First-principles data

1. Cd6SiGeO2 (Imm2, No. 44): DFT-PBE formation energy -0.14 eV per atom
2. NaZnHBr2 (Pmmm): DFT-PBEsol hole mass (harmonic mean over directions) 0.793 m_e
3. Na2MgCd (P63/mmc): DFT (LDA) lattice constant a 4.998 Å, lattice constant c 9.526 Å, density 2.944 g/cm³, mean distance to the nearest neighbour 3.013 Å, shortest distance from Cd to its first shell of neighbours 2.886 Å, longest distance from Cd to its first shell of neighbours 3.311 Å
4. Sn3PtS7Se (R3m), +1% uniaxial strain along [0001], other dimensions held: HSE06@PBE computed smallest direct gap 1.522 eV
5. SiGe (Pmma), -2% biaxial strain in the (010) plane: GFN1-xTB (tight binding) energy relative to the unstrained cell 8.539 meV/atom, mean in-plane stress, positive in tension -2.885 GPa
6. ZnCo3C (Pm-3m), spins ferromagnetic: DFT-PBE density of states within about 0.4 eV of the Fermi level 0.876 states/eV per atom, spin polarisation near the Fermi level -28.33 %, largest spin moment on one atom 0.388 μB
7. bismuth iron aluminum oxide Bi2FeAlO6 (R3, No. 146): MACE-MPA-0 (machine-learned potential) (remark: not the ground state) shear modulus (Hill average) 48.37 GPa, Young's modulus (Hill average) 125.7 GPa, elastic constant C11 220.6 GPa, elastic constant C12 106.3 GPa, elastic constant C13 38.17 GPa, elastic constant C33 164.8 GPa
8. gadolinium oxyselenide (P-3m1, No. 164), -0.75% uniaxial strain along [0001]: SevenNet-l3i5+D3(BJ) (machine-learned potential) lowest optical phonon at the zone centre (negative if imaginary) 96.39 cm⁻¹
9. V2Ti2Si3Ge (Pmmm, No. 47): PET-OMat-S (machine-learned potential) shear modulus (Hill average) 49.43 GPa, Young's modulus (Hill average) 132.8 GPa, Poisson's ratio (Hill average) 0.344, longitudinal speed of sound in a polycrystal 6.332 km/s, transverse speed of sound in a polycrystal 3.090 km/s, elastic Debye temperature 426.6 K
10. yttrium niobate (P-4m2, No. 115): SCAN (remark: doubtful) electron effective mass 0.69 electron masses
11. Ga2In2AsSb3 (Cm, No. 8), +1.5% biaxial strain in the (001) plane: DFT-PBEsol lattice constant a 14.77 Å, lattice constant b 4.451 Å, lattice constant c 7.523 Å, density 5.530 g/cm³, mean distance to the nearest neighbour 2.612 Å, shortest distance from Ga to its first shell of neighbours 2.480 Å
12. GaBNSb (P3m1, No. 156), +5.4% shear strain between [11-20] and [1-100]: rSCAN density of states within about 0.2 eV of the Fermi level 0.112 states/eV per atom
13. Fe-Rh-Co compound Fe4RhCo3 (P4/mmm, No. 123), at 9 GPa: DFT-r2SCAN volume 11.5 Å³ per atom
14. In2Ga2SSe3 (P3m1), +2% biaxial strain in the (0001) plane, other dimensions held: DFT-PBEsol hole mass (harmonic mean over directions) 0.368 m_e
15. NbCrSnSrO6 (F-43m, No. 216): DFT-r2SCAN (remark: not the ground state) computed band gap 1.64 eV
16. In3GaTe4 (I422), -3% biaxial strain in the (110) plane: DFT-r2SCAN energy relative to the unstrained cell 11.62 meV/atom, mean in-plane stress, positive in tension -2.014 GPa